DFT results

compound & symmetry & system & method & result \\
\hline
LiNbO3-type zinc metagermanate & No. 161 & - & DFT-PBEsol & E_f -1.60 eV atom⁻¹ \\
lithium orthotantalate & No. 217 & neutral oxygen monovacancy (next to 3 Li and 3 Ta), pure-element reservoirs, 32-atom supercell & DFT-r2SCAN & defect formation enthalpy ΔHf 6.30 eV \\
scandium sesquisulfide & No. 167 & (10-10) face, thickness t = 7.4 Å & EV93 & E_vac − E_VBM 6.13 eV \\
Co2Cu2Al & R-3m & (10-11) surface, 6.6 Å film & DFT-PBEsol & E_vac − EF 4.42 eV \\